Simulation summary

Re2MoO9 (P4/mmm), uniaxially strained by -1% along [110] by GGA-PBE -> density of electronic states g(E) within roughly 0.4 eV on either side of the Fermi level 0.174 states/eV per atom, energy relative to the unstrained structure 1.013 meV atom⁻¹, uniaxial stress (+ tensile, − compressive) -2.205 GPa
Hf5WN6 (P4/mmm) by rVV10 -> density of electronic states g(E) within roughly 0.4 eV on either side of the Fermi level 0.371 states/eV per atom
WMoN2 (C2/m), uniaxially strained by +1.6% along [010] by GGA-PBE -> density of electronic states g(E) within roughly 0.4 eV on either side of the Fermi level 0.446 states/eV per atom
RbAu4Tl6 (P-6m2) by r²SCAN (remark: doubtful) -> density of electronic states g(E) within roughly 0.4 eV on either side of the Fermi level 0.361 states/eV per atom
ZrTa3Si2 (Pmc21), +3% biaxial strain in the (001) plane by GGA-PBE -> density of electronic states g(E) within roughly 0.4 eV on either side of the Fermi level 0.606 states/eV per atom, energy relative to the unstrained structure 29.90 meV atom⁻¹, half-trace of the in-plane stress tensor (compression negative) 8.862 GPa
Sc3B5N8 (P3m1), fixed Al3B5N8 cell by r²SCAN+D3(BJ) -> density of electronic states g(E) within roughly 0.4 eV on either side of the Fermi level 0.238 states/eV per atom
WSiC2 (P3m1) by optB86b-vdW -> density of electronic states g(E) within roughly 0.4 eV on either side of the Fermi level 0.364 states/eV per atom
ZrTi9Ge6 (Amm2), +1.6% isotropic strain within the (010) plane by PW91 -> density of electronic states g(E) within roughly 0.4 eV on either side of the Fermi level 0.755 states/eV per atom
Ba2Ni5Ge4 (C2/m), +1.6% (010) biaxial strain, out-of-plane dimension fixed by rev-vdW-DF2 -> density of electronic states g(E) within roughly 0.4 eV on either side of the Fermi level 0.603 states/eV per atom
CoNi2Al3 (P4/mmm), -1% isotropic strain within the (001) plane by r²SCAN -> density of electronic states g(E) within roughly 0.4 eV on either side of the Fermi level 0.408 states/eV per atom, spin polarisation near the Fermi level 10.06 %, maximum atom-resolved spin moment 0.646 μB
Mo2Si5C7 (R3m), +1% biaxial strain in the (0001) plane by GFN1-xTB (tight binding) -> density of electronic states g(E) within roughly 0.4 eV on either side of the Fermi level 0.287 states/eV per atom
Ag9In5 (P3m1) by GGA-PBEsol -> density of electronic states g(E) within roughly 0.4 eV on either side of the Fermi level 0.353 states/eV per atom
Co5Pt3Pd2 (P2/m), spin-paired calculation by GGA-PBE -> density of electronic states g(E) within roughly 0.4 eV on either side of the Fermi level 2.148 states/eV per atom
BaLa2Cu2O6 (I4/mmm) by PBE+D3 -> density of electronic states g(E) within roughly 0.4 eV on either side of the Fermi level 0.194 states/eV per atom
WVO4 (P21/c) by GGA-PBE -> density of electronic states g(E) within roughly 0.4 eV on either side of the Fermi level 0.554 states/eV per atom, spin polarisation near the Fermi level 27.16 %, maximum atom-resolved spin moment 1.812 μB
TiPO4 (Cmcm) by GGA-PBE (remark: doubtful) -> density of electronic states g(E) within roughly 0.4 eV on either side of the Fermi level 0.284 states/eV per atom
VS2 (Pa-3) by DFT-LDA -> density of electronic states g(E) within roughly 0.4 eV on either side of the Fermi level 0.947 states/eV per atom, spin polarisation near the Fermi level 52.01 %, maximum atom-resolved spin moment 1.294 μB
ZrMo3Te8 (Pm), at 2 GPa by rVV10 -> density of electronic states g(E) within roughly 0.4 eV on either side of the Fermi level 0.491 states/eV per atom
MgSnO2 (P3m1), fixed MgZnO2 cell by vdW-DF2 -> density of electronic states g(E) within roughly 0.4 eV on either side of the Fermi level 0.166 states/eV per atom
W2Re2S4TeSe3 (Pm), at 0.5 GPa by PBE+D3(BJ) -> density of electronic states g(E) within roughly 0.4 eV on either side of the Fermi level 0.390 states/eV per atom
Sn2Si6C5Ge3 (P3m1), +1.5% shear strain between [1-100] and [0001] by GFN1-xTB (tight binding) -> density of electronic states g(E) within roughly 0.4 eV on either side of the Fermi level 0.135 states/eV per atom, energy relative to the unstrained structure -0.148 meV atom⁻¹, tangential stress -0.103 GPa
Li2CoMn3O8 (R-3m) by RPBE (remark: doubtful) -> density of electronic states g(E) within roughly 0.4 eV on either side of the Fermi level 0.277 states/eV per atom, spin polarisation near the Fermi level -86.36 %
ζ-Mn2N by r²SCAN -> density of electronic states g(E) within roughly 0.4 eV on either side of the Fermi level 0.456 states/eV per atom, spin polarisation near the Fermi level -7.37 %, maximum atom-resolved spin moment 2.613 μB; vs observed: ordered moment 1.6 μB (orthorhombic, for Mn, 120 K)
Fe2PtPdNi8 (P2/m) by DFT-LDA -> density of electronic states g(E) within roughly 0.4 eV on either side of the Fermi level 1.123 states/eV per atom, spin polarisation near the Fermi level -55.98 %, maximum atom-resolved spin moment 2.897 μB
GaB5N5P (P3m1) by optB88-vdW -> density of electronic states g(E) within roughly 0.4 eV on either side of the Fermi level 0.211 states/eV per atom
Ti2HfO5 (Cm), -1.2% isotropic strain within the (001) plane by GFN1-xTB (tight binding) -> density of electronic states g(E) within roughly 0.4 eV on either side of the Fermi level 0.892 states/eV per atom, energy relative to the unstrained structure 1.487 meV atom⁻¹, half-trace of the in-plane stress tensor (compression negative) -2.525 GPa
In2GaAlO4 (P-31m), -1.5% isotropic strain within the (0001) plane by GGA-PBE (remark: doubtful) -> density of electronic states g(E) within roughly 0.4 eV on either side of the Fermi level 0.037 states/eV per atom
PtNi3PbSi (P3m1), on the lattice of PtNi3GeSi by GGA-PBEsol -> density of electronic states g(E) within roughly 0.4 eV on either side of the Fermi level 0.485 states/eV per atom
Fe3Pt6Ni2Ag (C2/m) by GGA-PBE -> density of electronic states g(E) within roughly 0.4 eV on either side of the Fermi level 0.911 states/eV per atom, spin polarisation near the Fermi level -51.14 %, maximum atom-resolved spin moment 3.213 μB
VSi5C6 (P3m1) by RPBE -> density of electronic states g(E) within roughly 0.4 eV on either side of the Fermi level 0.163 states/eV per atom, spin polarisation near the Fermi level 38.95 %, maximum atom-resolved spin moment 0.721 μB
Mo6C5 (C2/m), uniaxially strained by +1% along [100] by GGA-PBEsol -> density of electronic states g(E) within roughly 0.4 eV on either side of the Fermi level 0.588 states/eV per atom, energy relative to the unstrained structure 0.966 meV atom⁻¹, uniaxial stress (+ tensile, − compressive) 3.151 GPa
WFe (Cmmm), uniaxially strained by +2% along [001] by GGA-PBE -> density of electronic states g(E) within roughly 0.4 eV on either side of the Fermi level 0.769 states/eV per atom, maximum atom-resolved spin moment 2.008 μB